| Compound | Case | Method | Remark | BE(Zn 2p3/2) relative to E_vac of the surface prior to adsorption (single-line experimental calibration) [eV] |
|---|---|---|---|---|
| (0001)-oriented wurtzite-phase ZnO, surface-hydroxylated to 5.6 bridging OH groups/nm² | surface Zn atom (bonded to 5 O; 1.2 Å below the adsorbate-free surface's top heavy atom; one of 2 alike) beside reacted H2S (split into SH (on Zn) and H (on O)), 0.92 nm⁻² coverage | HSE06 ΔSCF on r²SCAN+rVV10 geometries | its lab check passed, but had no case like this; the slab has an unscreened polarization field; the slab's own field lowers the top's lines by roughly 0.2 eV against the substrate's; its calibration, in a metal, may not carry over; other products may be lower | 1024.33 |
| bare non-crystalline InGaZnO4 | surface Zn atom (bonded to 4 O; 1.6 Å below the adsorbate-free surface's top heavy atom) beside the adsorbed product of the step Ta(NMe2)5 → Ta(NMe2)4* + NMe2*, 0.86 nm⁻² coverage | r²SCAN ΔSCF on r²SCAN+rVV10 geometries | its lab check passed, but had no case like this; one small patch, and a learned potential made the glass; its calibration, in a metal, may not carry over; the product may have lower forms | 1027.06 |